BEEF-vdW predicts that Ru5Ta2V(100) [Pbam] (5.3 Å slab) has an electronic DOS in a window of about ±0.2 eV centered on the Fermi energy of 0.850 states/eV per atom.
PBEsol gives GaHf2N [R-3m] an electronic DOS in a window of about ±0.2 eV centered on the Fermi energy of 0.347 states/eV per atom, a mean carrier speed at the Fermi energy of 5.211 10⁵ m/s, an isotropic shear modulus μ (Hill approximation) of 92.32 GPa, an aggregate Young's modulus Y (VRH) of 233.9 GPa, an elastic constant C11 of 309.9 GPa and an elastic constant C12 of 78.03 GPa.